Computed values

Fe₃Co₃Ni₂ in Pmmm, no. 47 was studied in vdW-DF-cx, where its magnetic moment per atom equals 1.69 μB per atom. Within vdW-DF-cx, Li₂IrO₃ in C2/m, no. 12 (+3% uniaxial strain along [001], other dimensions held) is found to have a magnetic moment per atom of 0.17 μB per atom. KSr₃V₄O₁₂ in P2, no. 3 was studied in PBE+U, where its magnetic moment per atom equals 0.15 μB per atom. Na₄IrO₄ in I4/m, no. 87 was studied in PBE, where its magnetic moment per atom equals 0.33 μB per atom.